compound & symmetry & case & theory & remark & result \\
\hline
freestanding (110)-oriented HfO2 thin film 8 cation layers thick, cut from the ferroelectric orthorhombic Pca2_1 phase & - & polarization along c, fluorine substituted for oxygen 2:1 on both surfaces, 3 O replaced per surface per 36 Å² cell & one-shot HSE06 on r2SCAN+rVV10 orbitals and geometries & not checked against measurements; it may have no barrier to the lower form; only metastable; the k-mesh can miss a band edge & EA (bulk band edge, mean of both faces) 4.44 eV \\
normal-density SiO2 continuous random network generated by bond switching & - & one NH3 molecule, saddle-point configuration in one cell's bottleneck window, ringed by 8 Si and 8 O, centered 1.9 Å from the nearest glass atom before guest insertion, minimum N–Si separation 2.04 Å & r2SCAN+rVV10 & the glass is a bond-switching model & net Bader charge on the molecule 0.06 e; maximum bond length in the molecule 1.024 Å; maximum displacement d_max of any glass atom 0.62 Å; strain energy E_strain of the host glass 2.13 eV \\
gaseous PS & - & name: phosphorus monosulfide & ωB97M-V//ωB97X-D3(BJ) & - & lowest-energy spin multiplicity 2 \\
amorphous In-Ga-Zn oxide (In:Ga:Zn = 4:1:1) & - & O atom (bonded to 2 In and 2 Ga; 2.94 Å from the defect) at an O vacancy holding one H (charge +1; as H on metal; the missing O was bonded to 3 In and 1 Ga; nearest metals In at 2.2 Å, In at 2.3 Å, Zn at 2.8 Å, In at 2.8 Å and Ga at 3.3 Å) & DFT-r2SCAN & such values missed their lab check; a learned potential made the glass & electric quadrupole coupling constant C_Q of the O-17 nucleus 3.88 MHz; electric field gradient asymmetry parameter 0.28 \\
uncovered (110) face of molybdenum & - & surface Mo atom (bonded to 10 Mo, and to Si of the adsorbate; level with the adsorbate-free surface's top heavy atom; one of 2 alike) beside the adsorbed product of the step SiMe3* → SiMe2* + Me* (earlier: SiMe3(NMe2) dissociates at its bond to NMe2), 0.89 nm⁻² coverage & r2SCAN ΔSCF on r2SCAN+rVV10 geometries & its lab check passed, but had no case like this; the product may have lower forms & Mo 3d5/2 binding energy (referenced to the Fermi level, calibrated to one measured line) 227.63 eV; ΔBE(Mo 3d5/2) vs. the substrate peak -0.26 eV; initial-state Mo 3d5/2 chemical shift referenced to the substrate signal -0.21 eV; final-state term of ΔE_B(Mo 3d5/2) relative to the substrate peak -0.05 eV \\
gas-phase reaction B(tBu)Cl2 → BHCl2 + Me2C=CH2 & - & - & transition-state theory on CCSD(T)//PBE0-D3(BJ) & not checked against measurements & decadic logarithm of k∞ in s⁻¹ at a temperature of 200 °C -7.3; decadic logarithm of k∞ in s⁻¹ at a temperature of 300 °C -3.9; decadic logarithm of k∞ in s⁻¹ at a temperature of 400 °C -1.4 \\
an extra Na atom in amorphous CaMgSi2O6 & - & charge 0, mean over cells & DD-PBE0 on r2SCAN geometries & not checked against measurements; a learned potential made the glass; charge or spin leaves the guest in some cells; an electronic state is unsure & ΔE‡ for 10 Å migration from the lowest-energy site 2.12 eV \\
cubic Si & Fd-3m & cleavage through a sheet of interstitial H in the (111) plane, hydrogen sheet concentration 7.8/nm², equivalent to 1 in each primitive planar cell, neutral supercell, split at an interlayer distance of 2.36 Å & DFT-r2SCAN & the guests' form in the crystal is probably only metastable & rigid decohesion energy at an opening of 0.25 Å 0.108 J m⁻²; rigid decohesion energy at an opening of 0.36 Å 0.185 J m⁻²; rigid decohesion energy at an opening of 0.45 Å 0.249 J m⁻²; rigid decohesion energy at an opening of 0.65 Å 0.329 J m⁻²; rigid decohesion energy at an opening of 0.9 Å 0.401 J m⁻²; rigid decohesion energy at an opening of 1.4 Å 0.466 J m⁻² \\
bare Ru(0001) & - & reaction Hf(OtBu)4 → C16H35HfO4* + H* (by C-H scission; Hf(OtBu)4 = tetrakis(tert-butoxo)hafnium) at a full inhibitor layer of bis(dimethylamino)dimethylsilane (bound by SiMe2(NMe2)2 → SiC6H17N2* + ½ H2; 1.9 per nm²), 1.57 nm² cell & r2SCAN+rVV10 & the inhibitors move aside, over an unknown barrier & Bader charge of the reacting Ru atom at the transition state 0.08 e; Bader charge of the reacting C atom at the transition state -0.18 e; Bader charge of the reacting H atom at the transition state -0.07 e \\
orthorhombic vanadium iridium boride (V2IrB2) & Pnnm & lattice parameters ordered b > a > c & DFT-r2SCAN & - & cell parameter a 7.134 Å; b-axis lattice constant 9.226 Å; lattice parameter c 3.074 Å \\
atomic neon (one atom) on free-standing perfect graphene & - & - & r2SCAN+rVV10 & bonds of the sheet break open & ΔZPE at the permeation transition state relative to the gas phase 0.062 eV \\
O vacancy in the vicinity of the a-InGaZnO4/a-SiO2 interface (model no. 2) & - & 0.5 Å into the amorphous InGaZnO4 from interface 1, total charge +2, reaction: H in the O vacancy + H on a nearby anion → the vacancy + H2 & DFT-HSE06 & one path at one site in one model; an end point may not be fully relaxed; the reactants have a lower arrangement; not checked against measurements & forward barrier height 1.06 eV; energy change of the reaction (products minus reactants) 0.30 eV \\
amorphous In-Zn-O with In:Zn = 1:2 & - & In atom (bonded to 6 O; 2.37 Å from the defect) at an O vacancy (charge +2; the missing O was bonded to 4 In; nearest metals In at 2.4 Å, In at 2.4 Å, In at 2.5 Å, In at 2.7 Å and Zn at 3.0 Å) & HSE06 on r2SCAN geometries & such values missed their lab check, which had only other elements; a learned potential made the glass; the structure isn't a minimum in HSE06 & QCC C_Q for In-115 140 MHz \\
single gas-phase pair of neutral F and Sr atoms & - & lowest potential curve found, separated-atom asymptote set to zero & scalar-relativistic CCSD(T) & not checked against measurements & pair potential V(r) at r = 1.6 Å -1.770 eV; pair potential V(r) at r = 1.8 Å -4.473 eV \\
AlSb & F-43m & antiphase boundary on (112), mean of two inequivalent boundaries & PBEsol on r2SCAN geometries & not checked against measurements; the two boundaries charge each other, so it depends on their spacing & fault energy per unit area 530 mJ/m² \\
gas-phase dissociative ionization e⁻ + InMeBr2 → InMeBr + Br⁺ + 2 e⁻ & - & - & B2GP-PLYP-D3(BJ)//ωB97X-D3(BJ) & not checked against measurements & thermochemical reaction threshold ΔE(0 K) 15.07 eV \\
aqueous cleavage of the Si-Si bond of SiH3-SiH3 (a cluster model of silicon) by HF with acetic acid & - & 3 extra explicit H2O, [preassociated etchant] = 1 M, direct route, no adduct & ωB97M-V/C-PCM//B3LYP-D4 & this method missed its lab check & reactant-complex free energy at 25 °C, referenced to the free reactants 34.9 kJ mol⁻¹; ΔG‡ relative to separated reactants (Si-F forming, Si-Si breaking, 4 H transfers, 25 °C) 109.4 kJ mol⁻¹; product-complex free energy at 25 °C, referenced to the free reactants -59.5 kJ mol⁻¹ \\
bcc W(110) / Rh2Si-terminated MnP-type RhSi(101) junction & - & bottom-to-top order, 11:3 surface-cell match, maximum strain 2.2%, 4° twist between close-packed rows of successive crystals & PBEsol + Landauer transport & the same calculation in r2SCAN missed its lab check on sharp joins of pure metals; an idealized interface & areal resistance 5.46 fΩ m²; mean probability of electron backscattering into the lower W for incidence from that side 86.8 %; R̄ (incident from the upper RhSi) 41.8 %; Landauer–Büttiker conductance per unit area 0.1178 ×10¹⁵ S/m² \\
the aqueous cleavage of the Si-O bond of SiF3-OAs(OH)2 (a cluster model of arsenic-doped oxide) by HF with H3O⁺ & - & 3 further explicit waters, etchant at 1 mol/L, its parts already together, associative path & ωB97M-V/C-PCM//B3LYP-D4 & this method missed its lab check & reactant-complex free energy at 25 °C, referenced to the free reactants 22.8 kJ mol⁻¹; first transition-state free energy with respect to infinitely separated reactants (silicon–fluorine bond formation and hydrogen transfer, 25 °C) 42.5 kJ mol⁻¹; G(first intermediate, adduct) − G(separated reactants) at 25 °C 23.1 kJ mol⁻¹; ΔG‡ of TS2 (2 H transfers) measured from the separated reactants at 25 °C 40.5 kJ mol⁻¹; Gibbs free energy change from the separated reactants to the second intermediate, an adduct, at 25 °C 26.7 kJ mol⁻¹; TS3 free energy referenced to the free reactants (Si-O bond making, 25 °C) 35.5 kJ mol⁻¹ \\
hexagonal gallium nitride (GaN) & P63mc & S on N's site at the inversion domain boundary of the type IDB* on (10-10), charge state +1 & PBEsol on r2SCAN geometries & not checked against measurements & segregation energy at the site closest to the fault plane (negative = bound) 0.023 eV; segregation energy at the lowest-energy site near the fault (negative = bound) -0.062 eV \\
amorphous InGaZnO4 of low density (5.24 g/cm³) & - & Ga atom (bonded to 4 O at 1.81 to 1.87 Å), defect-free, quenched sample 7 & r2SCAN with semicore states & such values missed their lab check; a learned potential made the glass & C_Q(⁷¹Ga) -19.0 MHz \\
cubic (zinc blende) AlN with 2.08% cation substitution by Be and 2.08% anion substitution by O & - & fully relaxed, single Al47BeN47O SQS & r2SCAN+rVV10 & not checked against measurements & a-axis lattice constant 4.359 Å \\
Pt & Fm-3m & interstitial B, in the lowest form on its migration path & DFT-PBEsol & this method missed its lab check & defect relaxation volume 9.1 Å³ \\
single gas-phase pair of neutral Be and Si atoms & - & lowest electronic state found, head-on collision, vs. center-of-mass energy & scalar-relativistic Hartree-Fock & not checked against measurements & turning-point distance for a collision energy of 1 eV 1.664 Å; turning-point distance for a collision energy of 3 eV 1.521 Å; turning-point distance for a collision energy of 10 eV 1.257 Å; turning-point distance for a collision energy of 30 eV 0.930 Å; turning-point distance for a collision energy of 100 eV 0.626 Å; turning-point distance for a collision energy of 300 eV 0.4248 Å \\